First-principles data

With hybrid DFT (HSE06), we obtain for diffusion of interstitial Sn in InGaZnO₄ (space group #10) (ordered crystalline, q = +4) (remark: In r2SCAN a form with the displaced host atom further from the guest, or the host further rearranged, lies up to 0.9 eV below the lowest compact form) an E_mig along [0 1 0] of 1.31 eV.